First-principles data

## cubic inverse perovskite Ca3GeO, temperature: 300, doping: 18
r²SCAN results
calculated energy gap Eg of the underlying band structure (overlap taken as negative): 0.23 eV